DFT results

Formula  Functional  W$_{sep}$ [J/m2]  Shortest interatomic distance across the interface [angstrom]  Dipole potential step across the interface [eV]
F-43m ZnSe(110) on R-3m KErS2(10-14)  r2SCAN+rVV10  0.537  2.39  1.19